Formula  Symmetry  System  Theory  Remark  Result
Ti$_{3}$GaC  Cmcm  [001] axis strained uniaxially by -1.6%  r2SCAN  without LO-TO splitting  maximum zone-center phonon frequency (no LO-TO splitting) 638 cm^-1
NbMnAl$_{2}$  Imm2  -  PBEsol+DMFT  -  largest paramagnetic-state d-shell local moment at long times 0.081 Bohr magnetons; maximum equal-time d-shell moment 1.964 Bohr magnetons
GaAuBi$_{2}$  R3m  at p = 6 GPa  PET-MAD-S 1.6 (machine-learned potential)  -  lowest zone-center optical phonon frequency (negative if imaginary) 19.79 cm^-1
LuTaS$_{4}$  P2/c  -  HSE03  without LO-TO splitting  maximum zone-center phonon frequency (no LO-TO splitting) 438 cm^-1
YTi$_{2}$InC  P4/mmm  -  HSE06  without LO-TO splitting  maximum zone-center phonon frequency (no LO-TO splitting) 615 cm^-1
Pb$_{2}$AlNbO$_{6}$  Fm$\bar{3}$m  -  r2SCAN  doubtful  effective mass of electrons 0.67 mₑ
Ta2NbCN2  Cm  -  r2SCAN  -  cell length a 7.715 Å; lattice parameter b 2.976 Å; c-axis length 5.898 Å; density 12.45 g/cm^3; mean NN distance 2.230 Å; conventional-cell β 102.9 deg
Pd$_{2}$In$_{3}$  P$\bar{3}$m1  ε$_{biax}$ = -2.4% in the (0001) plane  HSE06  doubtful: the k-mesh, or the interpolation on it, may be too coarse  strain energy E$_{s}$ 10.21 meV/atom; average in-plane normal stress (+ tensile, − compressive) -3.241 GPa